DFT results

[derived from Berry phases for the Born charges (r²SCAN+U)] β-Cu3V2O8: largest principal Born charge of V = 4.62 e
[derived from Berry phases for the Born charges (r²SCAN+U)] Ca4CrV3O12 (P-1): largest principal Born charge of V = 10.25 e